When Ti4Bi3Sb (titanium bismuth antimonide) (R3) is calculated with MS-PBEl (remark: doubtful: it includes the strain energy of another functional's geometry), the E_form is -0.30 eV per atom. When GaLaTeSe (Pm) is calculated with DFT-PBEsol, the cell volume per atom is 26.2 Å3/atom.